Simulation summary

At the r²SCAN level, Ni substituting for Ru at the Σ7 (321)[-111] symmetric tilt grain boundary in CsCl-type RuAl (solute on the Ru site 1.2 Å away from the interface plane, boundary area of 1.00 nm² per solute atom) (remark: not checked against measurements) shows an impurity segregation energy with respect to a substitutional lattice site in bulk RuAl (negative if bound) of 0.11 eV.